First-principles data

HSE06 gives defect chalcopyrite ZnGa2S4 in I-4 a computed least direct gap of 3.60 eV.